DFT results

crystal	system	method	remark	result
NiAl(110)/O-terminated α-quartz SiO₂(0001) coincidence interface with Sn substituted on Ni sites	area per solute 1.74 nm², supercell with 15:8 surface cells, rotation angle 30°, in-plane strains in SiO₂ of 2.9% and 0.8%	r²SCAN	not checked against measurements; an idealized interface, with no sites tried inside the SiO2; the partner has distorted; the conductor would break within itself first; the fracture surfaces are metastable; the bare oxygen-rich face may have a lower form	free-surface segregation energy from a substitutional site in bulk NiAl (negative if bound) (solute on the NiAl fracture surface) -5.13 eV
Si substituting for Ni at the coincidence interface of NiAl(110) with Si-terminated 3C-SiC(111)	one solute atom per 1.16 nm², matched at 10:14 surface cells, rotated by 10.9°, SiC strained by 1.4% and -0.6%	r²SCAN	not checked against measurements; an idealized interface, with no sites tried inside the SiC; includes a transfer of charge that parted faces wouldn't have	free-surface segregation energy from a substitutional site in bulk NiAl (negative if bound) (solute on the SiC fracture surface) -2.14 eV
Ru substituting for Al at the NiAl(110)/Ta-terminated WC-type TaN(0001) coincidence interface	area per solute 1.51 nm², supercell with 13:20 surface cells, rotation angle 16.1°, in-plane strains in TaN of 1.5% and -0.6%	r²SCAN	not checked against measurements; an idealized interface, with no sites tried inside the TaN; the host has moments that may be an artifact; the conductor would break within itself first	free-surface segregation energy from a substitutional site in bulk NiAl (negative if bound) (solute on the TaN fracture surface) 0.08 eV